DFT results

We ran HSE06+D3(BJ) on NbCdBr4 (niobium cadmium bromide) (C2/m) (on the lattice of NbCdI4) and found that its lowest zone-centre optic mode frequency (negative when imaginary) is 42.06 1/cm.
When TaNb2Sb3 (tantalum niobium antimonide) (Imm2) (at 6 GPa) is calculated with MACE-MPA-0 (machine-learned potential), the lowest zone-centre optic mode frequency (negative when imaginary) is 46.56 1/cm.